Computed values

Sr2GaSn3 (space group Pmm2, orthorhombic), Mössbauer hyperfine parameters of 119Sn by r2SCAN meta-GGA -> average Mössbauer isomer shift (IS) referenced to CaSnO3 or SnO2 2.15 mm/s